{"formula": "tetragonal In₅AsP₄", "sg": "I-4, no. 82", "xc": "r2SCAN+rVV10", "theoretical density [g/cm³]": 4.94, "energy above the convex hull of competing phases [meV atom⁻¹]": 1, "cohesion energy [eV atom⁻¹]": 3.40}
{"formula": "trigonal Ca₂Al₂Te₂S₃", "sg": "P-3m1, no. 164", "xc": "r2SCAN meta-GGA", "theoretical density [g/cm³]": 3.24, "energy above the convex hull of competing phases [meV atom⁻¹]": 25, "cohesion energy [eV atom⁻¹]": 4.29}
{"formula": "Ag2BeSnS4", "sg": "I-42m", "xc": "r2SCAN+rVV10", "theoretical density [g/cm³]": 4.70, "energy above the convex hull of competing phases [meV atom⁻¹]": 51, "cohesion energy [eV atom⁻¹]": 3.76}
{"formula": "CuGePSe", "sg": "R3m", "xc": "r2SCAN+rVV10", "theoretical density [g/cm³]": 5.08, "energy above the convex hull of competing phases [meV atom⁻¹]": 24, "cohesion energy [eV atom⁻¹]": 3.80, "density of states at the Fermi level [per eV per atom]": 0.12}
{"formula": "tetragonal MgHgS₂", "sg": "I-42d, no. 122", "xc": "r2SCAN+rVV10", "theoretical density [g/cm³]": 5.01, "energy above the convex hull of competing phases [meV atom⁻¹]": 55, "cohesion energy [eV atom⁻¹]": 3.09}
{"formula": "In5Bi2Sb", "sg": "Fmmm", "case": "no spin", "xc": "r2SCAN+rVV10", "theoretical density [g/cm³]": 8.30, "cohesion energy [eV atom⁻¹]": 2.60, "density of states at the Fermi level [per eV per atom]": 0.471}
{"formula": "monoclinic Y₂PdGe", "sg": "P2₁/m, no. 11", "xc": "r2SCAN meta-GGA", "theoretical density [g/cm³]": 6.44, "energy above the convex hull of competing phases [meV atom⁻¹]": 8, "cohesion energy [eV atom⁻¹]": 5.03, "density of states at the Fermi level [per eV per atom]": 0.17}
{"formula": "orthorhombic Cu₃AsS₄", "sg": "Pmn2₁, no. 31", "lab value": "density = 4.45 g/cm³ (enargite, specific gravity)", "xc": "DFT (PBEsol)", "theoretical density [g/cm³]": 4.62, "energy above the convex hull of competing phases [meV atom⁻¹]": 29, "density of states at the Fermi level [per eV per atom]": 0.05}
{"formula": "cubic SrTiO3", "sg": "Pm-3m", "case": "no spin", "lab value": "SrTiO3 (tausonite, cubic perovskite, Pm-3m): density = 5.12 g/cm³", "xc": "r2SCAN meta-GGA", "theoretical density [g/cm³]": 5.11, "cohesion energy [eV atom⁻¹]": 6.45}
{"formula": "FeCH3PO3·H2O", "sg": "P21", "xc": "r2SCAN+rVV10", "theoretical density [g/cm³]": 2.41, "energy above the convex hull of competing phases [meV atom⁻¹]": 44, "cohesion energy [eV atom⁻¹]": 4.44}
{"formula": "monoclinic Ag₂HgGeS₄", "sg": "Pc, no. 7", "lab value": "Ag2HgGeS4 (orthorhombic): density = 5.629 g/cm³ (X-ray density)", "xc": "r2SCAN meta-GGA", "theoretical density [g/cm³]": 5.53, "energy above the convex hull of competing phases [meV atom⁻¹]": -9, "cohesion energy [eV atom⁻¹]": 3.04}
{"formula": "orthorhombic Y₂SbSe", "sg": "Pmmn, no. 59", "xc": "r2SCAN+rVV10", "theoretical density [g/cm³]": 5.91, "energy above the convex hull of competing phases [meV atom⁻¹]": 9, "cohesion energy [eV atom⁻¹]": 5.27, "density of states at the Fermi level [per eV per atom]": 0.33}
{"formula": "orthorhombic Y₂InSn₃", "sg": "Cmmm, no. 65", "xc": "r2SCAN+rVV10", "theoretical density [g/cm³]": 7.05, "energy above the convex hull of competing phases [meV atom⁻¹]": 18, "cohesion energy [eV atom⁻¹]": 4.28, "density of states at the Fermi level [per eV per atom]": 0.41}
{"formula": "Hg3ZnTe4", "sg": "I-42m", "xc": "r2SCAN meta-GGA", "theoretical density [g/cm³]": 7.29, "energy above the convex hull of competing phases [meV atom⁻¹]": 5, "cohesion energy [eV atom⁻¹]": 1.78}
{"formula": "orthorhombic Ca₃Sb₂O", "sg": "Cmcm, no. 63", "xc": "r2SCAN+rVV10", "theoretical density [g/cm³]": 4.20, "energy above the convex hull of competing phases [meV atom⁻¹]": 64, "cohesion energy [eV atom⁻¹]": 4.28, "density of states at the Fermi level [per eV per atom]": 0.13}
{"formula": "orthorhombic nickel arsenate", "lab value": "Ni3(AsO4)2 (xanthiosite, P21/c): density = 5.388 g/cm³ (X-ray density)", "xc": "r2SCAN meta-GGA", "theoretical density [g/cm³]": 5.56, "energy above the convex hull of competing phases [meV atom⁻¹]": -26, "cohesion energy [eV atom⁻¹]": 4.58}
{"formula": "hexagonal Cs₂Te₂", "sg": "P6₃/mmc, no. 194", "xc": "r2SCAN+rVV10", "theoretical density [g/cm³]": 4.32, "cohesion energy [eV atom⁻¹]": 2.70}
{"formula": "orthorhombic Y₂Cu₃Ga₅", "sg": "Ibam, no. 72", "xc": "r2SCAN meta-GGA", "theoretical density [g/cm³]": 6.96, "energy above the convex hull of competing phases [meV atom⁻¹]": -21, "cohesion energy [eV atom⁻¹]": 3.95, "density of states at the Fermi level [per eV per atom]": 0.35}
{"formula": "monoclinic Li₃Nd₂(BO₃)₃", "sg": "P2₁/c, no. 14", "xc": "r2SCAN meta-GGA", "theoretical density [g/cm³]": 4.61, "energy above the convex hull of competing phases [meV atom⁻¹]": -1}
{"formula": "tetragonal W₃Ru₅B₂", "sg": "P4/mbm, no. 127", "xc": "r2SCAN+rVV10", "theoretical density [g/cm³]": 14.07, "energy above the convex hull of competing phases [meV atom⁻¹]": 87, "cohesion energy [eV atom⁻¹]": 7.23, "density of states at the Fermi level [per eV per atom]": 0.79}
{"formula": "ZnSiO3", "sg": "Cmme", "lab value": "ZnSiO3 (ilmenite, R-3): density = 5.253 g/cm³ (X-ray density, powder X-ray diffraction)", "xc": "HSE06 hybrid DFT", "theoretical density [g/cm³]": 3.35, "energy above the convex hull of competing phases [meV atom⁻¹]": 32}
{"formula": "tetragonal Tb₅Pd₂Bi", "sg": "I4/mcm, no. 140", "xc": "r2SCAN meta-GGA", "theoretical density [g/cm³]": 9.63, "energy above the convex hull of competing phases [meV atom⁻¹]": 7, "density of states at the Fermi level [per eV per atom]": 0.72}
{"formula": "monoclinic La₆Au₂N", "sg": "P2₁/c, no. 14", "xc": "r2SCAN meta-GGA", "theoretical density [g/cm³]": 7.70, "energy above the convex hull of competing phases [meV atom⁻¹]": 20, "cohesion energy [eV atom⁻¹]": 4.68, "density of states at the Fermi level [per eV per atom]": 0.85}
{"formula": "Ag2HgSnTe3S", "sg": "Cm", "xc": "r2SCAN+rVV10", "theoretical density [g/cm³]": 6.44, "energy above the convex hull of competing phases [meV atom⁻¹]": 46, "cohesion energy [eV atom⁻¹]": 2.81}
{"formula": "hexagonal Mn₃Ga₉Si", "sg": "P6₃/mmc, no. 194", "case": "NM calculation", "xc": "r2SCAN meta-GGA", "theoretical density [g/cm³]": 7.40, "cohesion energy [eV atom⁻¹]": 3.02, "density of states at the Fermi level [per eV per atom]": 0.298}
{"formula": "rhombohedral Ba₂Au₁₇", "sg": "R-3m, no. 166", "case": "NM calculation", "xc": "r2SCAN+rVV10", "theoretical density [g/cm³]": 15.82, "cohesion energy [eV atom⁻¹]": 3.94, "density of states at the Fermi level [per eV per atom]": 0.177}
{"formula": "orthorhombic Mg₂Pd₃Au", "sg": "Cmmm, no. 65", "xc": "r2SCAN meta-GGA", "theoretical density [g/cm³]": 9.91, "energy above the convex hull of competing phases [meV atom⁻¹]": -1, "cohesion energy [eV atom⁻¹]": 3.80, "density of states at the Fermi level [per eV per atom]": 0.24}
{"formula": "triclinic Ba₈Sr₇Bi₈ZnIn₈O₄₈", "sg": "P1, no. 1", "xc": "B3LYP", "theoretical density [g/cm³]": 7.06, "energy above the convex hull of competing phases [meV atom⁻¹]": 32}
{"formula": "orthorhombic SRO", "lab value": "density = 6.484 g/cm³ (orthorhombic)", "xc": "r2SCAN meta-GGA", "theoretical density [g/cm³]": 6.48, "energy above the convex hull of competing phases [meV atom⁻¹]": -19, "cohesion energy [eV atom⁻¹]": 5.37, "density of states at the Fermi level [per eV per atom]": 0.24}
{"formula": "orthorhombic Mg₃Pt₃Zn₂", "sg": "Immm, no. 71", "xc": "r2SCAN meta-GGA", "theoretical density [g/cm³]": 10.78, "energy above the convex hull of competing phases [meV atom⁻¹]": 18, "cohesion energy [eV atom⁻¹]": 3.86, "density of states at the Fermi level [per eV per atom]": 0.25}
{"formula": "monoclinic Li₃CrV₂O₆", "sg": "C2/m, no. 12", "xc": "r2SCAN+U", "theoretical density [g/cm³]": 4.22, "energy above the convex hull of competing phases [meV atom⁻¹]": 2}
{"formula": "orthorhombic NdNi₄Al", "sg": "Cmmm, no. 65", "xc": "r2SCAN meta-GGA", "theoretical density [g/cm³]": 7.84, "energy above the convex hull of competing phases [meV atom⁻¹]": -26, "density of states at the Fermi level [per eV per atom]": 0.44}